DFT results

DFT (PBEsol) run on MgPd3Ag2 (space group P-3m1) (remark: without LO-TO splitting) finished: highest-frequency Γ mode without LO–TO splitting = 255 cm^-1
DFT (r2SCAN) run on MgZnO2 (space group R3m), under 4 GPa (remark: without LO-TO splitting) finished: highest-frequency Γ mode without LO–TO splitting = 575 cm^-1
MACE-MPA-0 (machine-learned potential) run on BaCuAlSi2 (space group I-4m2) (remark: without LO-TO splitting) finished: highest-frequency Γ mode without LO–TO splitting = 325 cm^-1
PET-OMAD-S+D3(BJ) (machine-learned potential) run on In2Ga2AlN5 (space group Imm2) (remark: without LO-TO splitting) finished: highest-frequency Γ mode without LO–TO splitting = 710 cm^-1
DFT (PBEsol) run on MgLaAu2Zn2 (space group P-3m1) (remark: without LO-TO splitting) finished: highest-frequency Γ mode without LO–TO splitting = 216 cm^-1
DFT (r2SCAN) run on Ba2HfS2Se2 (space group I4/mmm), ε_biax = -1.2% in the (001) plane (remark: without LO-TO splitting) finished: highest-frequency Γ mode without LO–TO splitting = 369 cm^-1
DFT (r2SCAN) run on LuCu4In (space group F-43m), +3.6% biaxial strain parallel to (001), zero out-of-plane strain (remark: without LO-TO splitting) finished: highest-frequency Γ mode without LO–TO splitting = 239 cm^-1
vdW-DF-cx run on H2Cd2O3 (space group P-3m1) (remark: without LO-TO splitting) finished: highest-frequency Γ mode without LO–TO splitting = 3546 cm^-1
PET-OMat-S (machine-learned potential) run on PbCdSn2Se4 (space group C2/m) (remark: without LO-TO splitting) finished: highest-frequency Γ mode without LO–TO splitting = 143 cm^-1
DFT (PBEsol) run on In2BNAs2 (space group Cm) (remark: without LO-TO splitting) finished: highest-frequency Γ mode without LO–TO splitting = 962 cm^-1
SevenNet-0 (machine-learned potential) run on Hf2NiAu (space group P4mm) (remark: without LO-TO splitting) finished: highest-frequency Γ mode without LO–TO splitting = 141 cm^-1
SevenNet-0 (machine-learned potential) run on SrMg2P2O8 (space group R-3) (remark: without LO-TO splitting) finished: highest-frequency Γ mode without LO–TO splitting = 1139 cm^-1
DFT-LDA run on Au3Zn (space group P4/mmm) (remark: without LO-TO splitting) finished: highest-frequency Γ mode without LO–TO splitting = 185 cm^-1
MACE-MPA-0 (machine-learned potential) run on Nb3Ru (space group Fm-3m) (remark: without LO-TO splitting) finished: highest-frequency Γ mode without LO–TO splitting = 230 cm^-1
MACE-MPA-0 (machine-learned potential) run on PdZn2 (space group Fm-3m), in the PdAl2 lattice (remark: without LO-TO splitting) finished: highest-frequency Γ mode without LO–TO splitting = 173 cm^-1
DFT (r2SCAN) run on V2Nb5 (space group R-3m) (remark: without LO-TO splitting) finished: highest-frequency Γ mode without LO–TO splitting = 222 cm^-1